DFT results

2H-copper indium oxide, (11-20) surface plane, 5.0 Å thick layer by PBE+D4 → valence band maximum below the vacuum level 4.50 eV
gallium monoarsenide (GaAs), (110) surface plane, 16.3 Å thick layer by DFT-PBE → valence band maximum below the vacuum level 4.90 eV; vs expt.: ionisation energy 5.5 eV (zinc blende, single crystal, (110) face, cleaved in UHV)